compound & space group & system & functional & result \\
\hline
Li3Bi3Te2O12 & Ia-3d & temperature: 300 & Boltzmann equation in r2SCAN & mean relative phonon linewidth at 300 K (r2SCAN) 11.1 % \\
Zr3Pt3Sb4 & I-43d & - & r2SCAN & D_calc 10.59 g/cm^3; energy above the convex hull of competing phases 65 meV/atom; cohesive energy per atom 5.32 eV/atom \\